{"formula": "neutral In atom interacting with a neutral Te atom in vacuum", "case": "lowest-energy state found, with respect to the isolated atoms", "xc": "scalar-relativistic Hartree-Fock", "remark": "not checked against measurements", "interaction energy at a separation of 0.8 Å [eV]": 737.1, "interaction energy at a separation of 0.9 Å [eV]": 474.2, "interaction energy at a separation of 1 Å [eV]": 301.5, "interaction energy at a separation of 1.1 Å [eV]": 192.0, "interaction energy at a separation of 1.2 Å [eV]": 123.7, "interaction energy at a separation of 1.3 Å [eV]": 80.80}
{"formula": "gaseous Si(nPr)", "case": "name: propylsilicon", "xc": "r2SCAN-D4//ωB97X-D3(BJ)", "remark": "this method's mean absolute error is over its lab check's limit", "adiabatic electron affinity (EA_a) [eV]": 1.06}
{"formula": "amorphous Al2O3", "case": "reaction Al-O + HBr → Al-Br + H-O of one molecule with one Al-O bond, at one 1.88 Å bond picked for a low transition state, with the attacked Al bonded to 5 O, and the leaving O to 3 Al at angles of 94° and 131° to the bond", "xc": "r2SCAN on r2SCAN+rVV10 geometries", "remark": "the same calculation in r2SCAN+rVV10 missed its lab check on reaction energies; a learned potential made the glass; other bonds change too; the search is unsure in glasses with a metal; the molecule falls apart with no barrier; the attacked bond doesn't fully break", "energy of the product minus that of the free molecule plus the empty glass [eV]": 0.34}
{"formula": "gaseous HfF(NH2)", "case": "name: amidofluorohafnium", "xc": "B2GP-PLYP-D3(BJ)//ωB97X-D3(BJ)", "remark": "not checked against measurements; the spin-orbit correction may lower a closed shell slightly too much", "vertical ionization potential [eV]": 7.15, "adiabatic ionisation potential (AIP) [eV]": 6.89, "vertical first electron affinity [eV]": 0.28, "adiabatic electron affinity (EA_a) [eV]": 0.38}